With PBEsol, we obtain for In₃AlNSb₃ (space group Amm2) an incompressibility of 53 GPa. With r2SCAN, we obtain for TiB (space group Cmcm) an incompressibility of 214 GPa. Calculations on SrCaNBr (space group P-3m1) with LDA yield an incompressibility of 63 GPa. Calculations on V₂Al (space group I4/mmm) with HSE06 yield an incompressibility of 166 GPa. With r2SCAN, we obtain for tetragonal SiS₂ (space group I-42d) an incompressibility of 30 GPa. With MACE-MPA-0+D3(BJ) (machine-learned potential), we obtain for InAlGa2S6 (space group Cm) an incompressibility of 72 GPa. Calculations on Y₆Al₂C (space group Fm-3m) with r2SCAN yield an incompressibility of 61 GPa. Calculations on Hf4IrAu (space group P4/mmm) with PBEsol yield an incompressibility of 159 GPa. With PBEsol, we obtain for Hg₃SSe₂ (space group Cc) an incompressibility of 54 GPa. Calculations on Cs₃RbTe₄ (space group Pm) with PBEsol yield an incompressibility of 14 GPa. Calculations on GaAl₆P₃As₄ (space group C2/m) with PET-OMat-S (machine-learned potential) yield an incompressibility of 84 GPa. With PBEsol, we obtain for CsKO (space group R3m) an incompressibility of 6 GPa. With PBEsol, we obtain for LaGa₂Cu₃O₆ (space group C2/m) (remark: doubtful: it relaxed to a cell whose proportions differ from the given one's by over 8%) an incompressibility of 137 GPa. Calculations on Rh4GaAl3 (space group P4/mmm) with PBEsol yield an incompressibility of 214 GPa. Calculations on Nb₂NiAl₃ (space group R-3m) with PET-OMat-S (machine-learned potential) yield an incompressibility of 151 GPa. With PET-OMAD-S (machine-learned potential), we obtain for Y₃ScO (space group Pm-3m) an incompressibility of 68 GPa.